crystal	space group	method	net spin moment [μB per atom]
orthorhombic YMnInO₅	Pnma	r2SCAN+U	0.00